Computed values

r2SCAN+U gives monoclinic Rb2UBr2Cl4 (C2/m) an E_VBM − E_VBM(opposite spin) of 1.27 eV and a conduction band edge splitting ΔEc between spin channels of 0.93 eV.
r2SCAN+U gives trigonal SrMgNiF6 (P-31c) an E_VBM − E_VBM(opposite spin) of 0.12 eV and a conduction band edge splitting ΔEc between spin channels of 0.55 eV.
r2SCAN+U gives Ni3PdO6 (R3) an E_VBM − E_VBM(opposite spin) of 0.76 eV and a conduction band edge splitting ΔEc between spin channels of 1.10 eV.
r2SCAN+U gives monoclinic La4Ti5Si4O22 (C2/m) an E_VBM − E_VBM(opposite spin) of 0.25 eV and a conduction band edge splitting ΔEc between spin channels of 0.03 eV.
r2SCAN meta-GGA gives tetragonal Na2CaPaF8 (I-4m2) an E_VBM − E_VBM(opposite spin) of 5.35 eV and a conduction band edge splitting ΔEc between spin channels of 0.63 eV.
r2SCAN meta-GGA gives monoclinic K4AmO4 (C2/m) an E_VBM − E_VBM(opposite spin) of 1.86 eV and a conduction band edge splitting ΔEc between spin channels of 0.03 eV.
r2SCAN+U predicts that monoclinic KCu2H3Se2O10 (C2/m) has an E_VBM − E_VBM(opposite spin) of 0.16 eV and a conduction band edge splitting ΔEc between spin channels of 1.49 eV.
r2SCAN meta-GGA predicts that trigonal GaAmTeO6 (P-31c) has an E_VBM − E_VBM(opposite spin) of 2.13 eV and a conduction band edge splitting ΔEc between spin channels of 1.27 eV.
r2SCAN+U predicts that CsScVF6 (Imma) has an E_VBM − E_VBM(opposite spin) of 5.38 eV and a conduction band edge splitting ΔEc between spin channels of 0.05 eV.
r2SCAN+rVV10 predicts that K4La3PuTe8 (R-3m) has an E_VBM − E_VBM(opposite spin) of 0.40 eV and a conduction band edge splitting ΔEc between spin channels of 0.75 eV.
r2SCAN+rVV10 predicts that Tb6OsI10 (P-1) has an E_VBM − E_VBM(opposite spin) of 0.18 eV and a conduction band edge splitting ΔEc between spin channels of 0.72 eV.
r2SCAN+rVV10 gives triclinic KRuCl4 (P-1) an E_VBM − E_VBM(opposite spin) of 0.31 eV and a conduction band edge splitting ΔEc between spin channels of 1.37 eV.
r2SCAN+U gives triclinic Ca2NiSbO6 (P-1) an E_VBM − E_VBM(opposite spin) of 0.38 eV and a conduction band edge splitting ΔEc between spin channels of 1.42 eV.
r2SCAN+rVV10 predicts that (O2)ZrF5 (Cmmm) has an E_VBM − E_VBM(opposite spin) of 0.05 eV and a conduction band edge splitting ΔEc between spin channels of 1.13 eV.
r2SCAN meta-GGA gives trigonal Eu2(CN2)F2 (P-3m1) an E_VBM − E_VBM(opposite spin) of 3.80 eV and a conduction band edge splitting ΔEc between spin channels of 0.15 eV.
r2SCAN+rVV10 gives monoclinic C16H14CuN8 (P2_1/c) an E_VBM − E_VBM(opposite spin) of 0.15 eV and a conduction band edge splitting ΔEc between spin channels of 0.76 eV.
r2SCAN+U+rVV10 gives monoclinic Mn3Ge5Br16 (Cm) an E_VBM − E_VBM(opposite spin) of 0.00 eV and a conduction band edge splitting ΔEc between spin channels of 0.00 eV.
r2SCAN+U+rVV10 gives trigonal Ti3TeCl7 (P3m1) an E_VBM − E_VBM(opposite spin) of 0.79 eV and a conduction band edge splitting ΔEc between spin channels of 0.50 eV.
r2SCAN+U predicts that triclinic MgIn2VO6 (P1) has an E_VBM − E_VBM(opposite spin) of 1.36 eV and a conduction band edge splitting ΔEc between spin channels of 0.75 eV.
r2SCAN+U gives cubic Ni(NO3)2 (Pa-3) an E_VBM − E_VBM(opposite spin) of 0.69 eV and a conduction band edge splitting ΔEc between spin channels of 0.01 eV.
r2SCAN+rVV10 gives monoclinic LiTl2YbCl6 (P2_1/c) an E_VBM − E_VBM(opposite spin) of 0.02 eV and a conduction band edge splitting ΔEc between spin channels of 4.40 eV.
r2SCAN+U predicts that triclinic Ni3Mn2W(PO4)6 (P1) has an E_VBM − E_VBM(opposite spin) of 0.24 eV and a conduction band edge splitting ΔEc between spin channels of 2.17 eV.
r2SCAN+U predicts that triclinic AgCu2SiF8 (P-1) has an E_VBM − E_VBM(opposite spin) of 1.25 eV and a conduction band edge splitting ΔEc between spin channels of 1.32 eV.
r2SCAN meta-GGA predicts that tetragonal Mn3Ga2Cr12Se24 (I-4m2) has an E_VBM − E_VBM(opposite spin) of 0.47 eV and a conduction band edge splitting ΔEc between spin channels of 0.13 eV.